Compound, Symmetry, Case, Functional, Remark, Surface energy [J/m²], lab value
Ta2AsP, Imm2, "(010) surface, 5.1 Å film", PET-OMAD-S (machine-learned potential), -, 2.7, -
(1 0 0) orthorhombic Al2TaSc surface, No. 31, 7.6 Å film, PBE, -, 1.5, -
Pd2GeSi, Pmn21, "(100) surface, 3.4 Å film", PBE, doubtful: it includes the strain energy of another functional's geometry, 1.2, -
stishovite (SiO2), No. 136, "(0 0 1) face, 9.4 Å film", LDA, doubtful: it includes the strain energy of another functional's geometry, 3.2, "SiO2 (amorphous): mean surface energy 0.259 J/m² (296 K, surface enthalpy, dried precipitated silica gel, heat of solution calorimetry)"
(0 1 0) orthorhombic Nb2O5 surface, No. 59, 6.4 Å film, PBEsol, -, 0.7, -
(1 0 0) tetragonal NiRhAs surface, No. 129, 5.3 Å film, PBEsol, -, 1.8, -
(1 1 0) monoclinic Al7Co surface, No. 10, 12.1 Å film, PBEsol, -, 0.9, -
Ge3STe2, Cm, "(010) surface, 4.0 Å film", PBEsol, -, 0.3, -
(0 1 0) monoclinic Be3MgO4 surface, No. 8, 5.7 Å film, PBEsol+D3(BJ), doubtful: it includes the strain energy of another functional's geometry, 1.7, -
(1 0 0) tetragonal Sn4PbSeTe4 surface, No. 107, 4.5 Å film, PET-MAD-S 1.6 (machine-learned potential), -, 0.2, -
(0 0 1) AuCd-type IrMo surface, -, 4.8 Å film, vdW-DF-cx, doubtful: it includes the strain energy of another functional's geometry, 3.2, -
(10-11) rhombohedral Cu3Pd2 surface, No. 166, 9.3 Å film, PBE, -, 1.5, -
(1 0 0) tetragonal Zn3STe2 surface, No. 119, 4.2 Å film, LDA, -, 0.4, -
(11-20) trigonal Cu2Ag surface, No. 164, 4.0 Å film, r2SCAN, -, 1.3, -
(11-20) L11 CuNi surface, -, 7.4 Å film, r2SCAN, doubtful: it includes the strain energy of another functional's geometry, 2.2, -
(1 1 0) rock-salt PbSe surface, No. 225, 6.5 Å film, PBEsol, -, 0.6, -
(10-10) wurtzite LiBr surface, -, 7.2 Å film, PBEsol, -, 0.2, -
(11-20) rhombohedral ordered LiCl0.5I0.5 surface, No. 166, 6.0 Å film, PET-OMat-S (machine-learned potential), -, 0.2, -
(0 0 1) orthorhombic W2Ta surface, No. 69, 13.5 Å film, r2SCAN, doubtful: it includes the strain energy of another functional's geometry, 3.5, -
(1 0 0) tetragonal ZrGeO4 surface, No. 119, 7.7 Å film, optB86b-vdW, doubtful: it includes the strain energy of another functional's geometry, 1.0, -
LaSi2NbO8, I-4m2, "(100) surface, 10.4 Å film", WC, doubtful: it includes the strain energy of another functional's geometry, 0.5, -
BN, F-43m, "(110) surface, 9.0 Å film", SevenNet-0 (machine-learned potential), -, 2.6, -
(11-20) rhombohedral TiSiC2 surface, No. 160, 6.3 Å film, SevenNet-l3i5 (machine-learned potential), -, 1.7, -
monoclinic NaOH, P21/m, "(010) surface, 8.4 Å film", r²SCAN+D3(BJ), doubtful: it includes the strain energy of another functional's geometry, 0.7, -
(1 0 0) tetragonal Hg2Cd3SeTe4 surface, No. 119, 9.3 Å film, PET-OMAD-S+D3(BJ) (machine-learned potential), -, 0.4, -
rock-salt TiC, Fm-3m, "(001) surface, 8.6 Å film", r2SCAN, -, 1.8, TiC (Fm-3m): mean surface energy 1.19 J/m² (polycrystal)
(0001) rhombohedral Bi3Pt2Sb surface, No. 148, 11.9 Å film, LDA, doubtful: it includes the strain energy of another functional's geometry, 1.3, -
ZnAl3C3, R3m, "(11-20) surface, 5.1 Å film", r2SCAN, doubtful: it includes the strain energy of another functional's geometry, 1.9, -
(0 0 1) tetragonal Li4NH surface, No. 88, 9.8 Å film, WC, doubtful: it includes the strain energy of another functional's geometry, 0.9, -
(11-20) trigonal Al2InP3 surface, No. 156, 4.0 Å film, PBEsol+D3(BJ), doubtful: it includes the strain energy of another functional's geometry, 1.0, -
(11-20) rhombohedral Ca2NF surface, No. 166, 3.5 Å film, PBE, -, 0.9, -
(0 1 0) orthorhombic ordered Sn0.5Ge0.5N surface, No. 46, 11.5 Å film, LDA, doubtful: it includes the strain energy of another functional's geometry, 1.3, -